First-principles data

compound & case & functional & remark & segregation energy from the ninth atomic layer to the fifth atomic layer (negative if favourable) [eV] & segregation energy from the ninth atomic layer to the seventh atomic layer (negative if favourable) [eV] \\
\hline
clean GaAs(001)-c(4×4)β surface & neutral Zn atom on Ga's site, 1.28 nm² cell & HSE06-D3(BJ)//r2SCAN+rVV10 & r2SCAN+rVV10 missed its lab check; its electronic state is in doubt; may include the trapping of the dopant's carrier & -0.08 & 0.00 \\